Simulation summary

B_C with additional H in the near-interface region of SiO2/4H-SiC(11-20), site 2.2 Å into 4H-SiC from slab interface 1 / HSE06 hybrid DFT (remark: one site in one model; one charge is only metastable; the passivant doesn't stay bonded at the defect; this method missed its lab check) / (-1/-2) charge transition level above the VBM of 4H-SiC 3.38 eV